Simulation summary

According to TASK, monoclinic Hg2Cu3NaGe2S8 [C2, No. 5] has a me* of 0.19 m0.
At the rev-vdW-DF2 level, AgAuB2O4 [C2] shows a me* of 0.80 m0.
According to revTPSS, a sheet of orthorhombic boron monoselenide [Fmm2, No. 42] (1 monolayer) (remark: doubtful) has a me* of 0.26 m0.
According to DFT (r2SCAN), monoclinic NbSr4Sb3O14 [Cm, No. 8] has a me* of 0.46 m0.
According to DFT (LDA), monoclinic AlSc2InO6 [Cm, No. 8] has a me* of 0.48 m0.
According to DFT-PBEsol, triclinic WMo3Cu4O14 [P1, No. 1] (remark: doubtful: the cell isn't fully relaxed) has a me* of 2.15 m0.
At the PBEsol+D3(BJ) level, trigonal potassium hexahydridosilicate shows a me* of 0.44 m0.
According to DFT (LDA), tetragonal NiRb2H4 [I4/mmm, No. 139] has a me* of 0.70 m0.